DFT results

WC gives the (110) surface of MgLa2O4 in Cmce (7.5 Å film) (remark: doubtful: it includes the strain energy of another functional's geometry) a specific surface energy of 1.43 J/m2.

r²SCAN predicts that the Mg3SSe2 (010) surface in Immm (10.7 Å thin film) has a specific surface energy of 0.41 J/m2.